Formula, Symmetry, Functional, Result
Zr3CBi, Cmcm, r²SCAN, Bader volume averaged over Zr sites 16.5 Å3; Bader volume averaged over C sites 15.7 Å3; Bader volume averaged over Bi sites 32.5 Å3
Y2Ni2B2CN, P4mm, r²SCAN, heat of formation -0.91 eV per atom
VCrNiIr, Pmmm, r²SCAN, ε1 at 633 nm 7.4; ε″(633 nm) 43
ScMgNi2, Fm-3m, r²SCAN, average Sc Bader charge 1.49 e; average Mg Bader charge 1.55 e; average Ni Bader charge -1.52 e